First-principles data

ordered Sn0.75Ge0.25O2 [No. 71]; PET-MAD-S 1.6 (machine-learned potential); volume per atom: 11.4 Å³ per atom
Cr4S3OBr4, atomically thin sheet, +1% biaxial strain in its plane; PBE+U; net spin moment: 1.00 μB/atom
CuBiF4 [No. 65]; SevenNet-l3i5 (machine-learned potential) (remark: doubtful: it relaxed to a cell whose proportions differ from the given one's by over 8%); volume per atom: 16.0 Å³ per atom
ordered AlAs0.75Sb0.25 [No. 8], +1% biaxial strain in the (010) plane; GFN1-xTB (tight binding); volume per atom: 22.8 Å³ per atom
14H-SiC, +1% biaxial strain in the (0001) plane; PBE0@PBE; calculated minimum vertical band gap: 4.608 eV; vs lab value: unstrained SiC (3C, F-43m): smallest direct gap = 6.0 eV (298 K)
ordered W0.25Mo0.75S2 [No. 44], -3% uniaxial strain along [001], other dimensions held; TPSS; calculated minimum vertical band gap: 1.523 eV
Pb2ZrTiO6 [Amm2]; PBE; calculated bandgap energy: 2.31 eV
TiWN2 [No. 166], at 6 GPa; MACE-MPA-0 (machine-learned potential); volume per atom: 9.7 Å³ per atom
KSbSe2 [No. 13]; WC (remark: doubtful: this method may have relaxed the cell to another structure than the given one); calculated minimum vertical band gap: 1.155 eV
Tl2FBr [No. 123]; LDA; elastic stiffness constant C13: 14.81 GPa; elastic stiffness constant C33: 79.28 GPa; elastic stiffness constant C44: 2.42 GPa
InGa3Se3S [No. 156]; LDA; calculated bandgap energy: 0.77 eV
Mg4ZnO5 [I4/m], +2% biaxial strain in the (001) plane; rigid-ion Morse (force field); volume per atom: 9.7 Å³ per atom